DFT results

PBE predicts that Rb2OsO5 [No. 194] has a ΔE_f of -1.39 eV atom⁻¹.